crystal	symmetry	case	method	result
Pd2In3	P-3m1	-2.4% biaxial strain in the (0001) plane, other dimensions held	SCAN	density of states N(E) averaged over approximately EF ± 0.2 eV 0.246 states/eV per atom
cubic MnNi3S4	P-43m, no. 215	-	r2SCAN+rVV10	density of states N(E) averaged over approximately EF ± 0.2 eV 0.534 states/eV per atom
hexagonal BaCu2	P6/mmm, no. 191	-	PBEsol	density of states N(E) averaged over approximately EF ± 0.2 eV 0.433 states/eV per atom; average Fermi velocity 5.347 10⁵ m/s; Voigt–Reuss–Hill shear modulus 20.57 GPa; E_Hill 53.69 GPa; elastic stiffness constant C11 78.29 GPa; elastic stiffness constant C12 37.51 GPa
trigonal Pt3CuAl2	P3m1, no. 156	+1.2% biaxial strain in the (0001) plane	r2SCAN+D3(BJ)-ATM	density of states N(E) averaged over approximately EF ± 0.2 eV 0.453 states/eV per atom; E(ε) − E(0) 3.560 meV atom⁻¹; average of the two in-plane principal stresses (tension taken as positive) 3.194 GPa